Simulation summary

Crystal & Symmetry & System & Theory & Calculated surface electronic gap [eV] \\
\hline
MgVO3 & Cmcm & (111) surface, ending in O over O and MgV & r2SCAN+U & 1.96 \\
CsB9H14 & P-1 & (010) surface, ending in H over BH2 & DFT (r2SCAN) & 4.06 \\
zircon-type lutetium orthovanadate(101) slab & - & Lu termination above 2 O & DFT (r2SCAN) & 3.08 \\
BaAgSF & P4/nmm & (101) surface, ending in Ba over AgF & DFT (r2SCAN) & 1.73 \\